DFT results

Compound, Case, Functional, Remark, Final-state energy relative to the isolated neutral site and gas-phase H₂ [eV]
O vacancy near the monoclinic-HfO₂(001)/amorphous-SiO₂ interface, "2.5 Å into the monoclinic HfO2 from interface 1, total charge 0, reaction: among the atoms of the O vacancy + H2, a step that breaks Hf-H and forms Hf-H and Hf-H", HISS, one path at one site in one model; the path dips below its end; the products have a lower arrangement; not checked against measurements, -0.73
oxygen vacancy near the a-Al₂O₃/β-Ga₂O₃(2̄01) interface, "3.1 Å into the amorphous Al2O3 from interface 1, total charge 0, reaction: the O vacancy + H2 → 2 H on its cations", HSE06, one path at one site in one model; not checked against measurements, -0.76
an O vacancy near the interface of amorphous HfO2 on amorphous InGaZn4O7, "0.6 Å into the amorphous InGaZn4O7 from interface 1, total charge 0, reaction: the O vacancy + H2 → 2 H on its cations", r²SCAN, one path at one site in one model; the H2 is bound to the site; the products have a lower arrangement; not checked against measurements, -0.15
non-defect Si-O bond near the interface of a-InGaZnO₄ covered by a-SiO₂, "0.1 Å into the amorphous InGaZnO4 from interface 2, total charge 0, reaction: Si-O + H2 → Si-H + H-O", HISS, one path at one site in one model; an end point may not be fully relaxed; the path dips below its end; the products have a lower arrangement; not checked against measurements, 1.58
an O vacancy near the interface of amorphous HfO2 on amorphous InGa3Zn2O8, "5.5 Å into the amorphous HfO2 from interface 2, total charge 0, reaction: the O vacancy + H2 → 2 H on its cations", r²SCAN, one path at one site in one model; the H2 is bound to the site; may include a change elsewhere in the stack; not checked against measurements, -1.41
near-interface oxygen vacancy in a-Al₂O₃/a-InGaZn₄O₇, "0.2 Å into the amorphous InGaZn4O7 from interface 2, total charge 0, reaction: the O vacancy + H2 → 2 H on its cations", HSE06, one path at one site in one model; an end point may not be fully relaxed; the path dips below its end; not checked against measurements, 0.37
near-interface oxygen vacancy in a-HfO₂/a-In₂O₃, "1.0 Å into the amorphous HfO2 from interface 1, total charge 0, reaction: the O vacancy + H2 → 2 H on its cations", r2SCAN+rVV10, one path at one site in one model; an end point may not be fully relaxed; may include a change elsewhere in the stack; the path dips below its end; not checked against measurements, -0.18
"near-interface V_O, a-Al₂O₃ on bixbyite In₂O₃(001)", "5.1 Å into the amorphous Al2O3 from interface 2, total charge 0, reaction: the O vacancy + H2 → 2 H on its cations", r2SCAN+rVV10, one path at one site in one model; not checked against measurements, -1.18
an O vacancy near the interface of amorphous Al2O3 on amorphous InGa3Zn2O8, "1.2 Å into the amorphous Al2O3 from interface 1, total charge 0, reaction: the O vacancy + H2 → 2 H on its cations", r2SCAN+rVV10, one path at one site in one model; the products have a lower arrangement; not checked against measurements, 0.28
near-interface oxygen vacancy in a-Al₂O₃/a-In₃GaZn₂O₈, "0.4 Å into the amorphous Al2O3 from interface 1, total charge 0, reaction: the O vacancy + H2 → 2 H on its cations", r²SCAN, one path at one site in one model; may include a change elsewhere in the stack; not checked against measurements, -0.71
an O vacancy near the interface of HfO2/SiO2 on Si0.75Ge0.25(001) strained to Si, "2.6 Å into the amorphous SiO2 from interface 1, the upper (001) face of Si0.75Ge0.25 against SiO2, total charge 0, reaction: among the atoms of Si-Si + H2, a step that breaks H-H and forms Hf-O, Si-H and Si-H", r²SCAN, one path at one site in one model; not checked against measurements, -2.14